DFT results

H₃SBr (space group No. 160), +1.5% uniaxial strain parallel to [11̄00]
functional: optB88-vdW
E_strained − E_unstrained: 0.259 meV per atom
applied uniaxial stress (σ > 0 for tension): 0.366 GPa

TaNbCo₄Al₆ (space group No. 139)
functional: HSE06
near-Fermi-level density of states (DOS, window half-width ≈ 0.4 eV): 0.313 states/eV per atom

Zr₂SnSe₃Te₃ (space group No. 156)
functional: r2SCAN+rVV10
volume: 29.0 Å3/atom

WV₃S₈ (space group No. 187), cell parameters taken from WMo₃S₈
functional: LDA
near-Fermi-level density of states (DOS, window half-width ≈ 0.4 eV): 0.597 states/eV per atom
spin polarization around the Fermi energy: -1.38 %
largest local spin magnetic moment μ_spin: 0.290 μ_B

L12 Co₃Pt
functional: r2SCAN
magnetic moment per atom: 1.58 μB/atom

SnHf₃CGe₃ (space group No. 156)
functional: HISS+SOC
volume: 24.7 Å3/atom

Ag2Bi2O2SSe (space group P4mm)
functional: r2SCAN+D3(BJ)
electron band mass: 0.24 m_0

NaSbS (space group No. 11)
functional: MACE-MPA-0 (machine-learned potential)
shear modulus (VRH average): 8.57 GPa
E_VRH: 22.30 GPa
Poisson's ratio νH in the Hill approximation: 0.301
longitudinal sound velocity vl (polycrystalline): 3.019 km s⁻¹
vt (polycrystal): 1.612 km s⁻¹
elastic-constant Debye temperature TD: 173.2 K

Ti₄Si₃GeS₄ (space group No. 121)
functional: PBEsol
lowest ω_opt(Γ) (< 0 if imaginary): 145.4 cm⁻¹

Si₃GeSn₂ (space group No. 119), +2% biaxial strain parallel to (001)
functional: r2SCAN
perpendicular strain ε⊥ along the (001) normal: -1.596 %

manganese (space group No. 166), -1% biaxial strain parallel to (0001)
functional: HSE06
remark: without LO-TO splitting
highest Γ-point phonon frequency: 282 cm⁻¹

Ag₃In₂GaS₆ (space group No. 12)
functional: PBE0
computed band-gap energy: 2.59 eV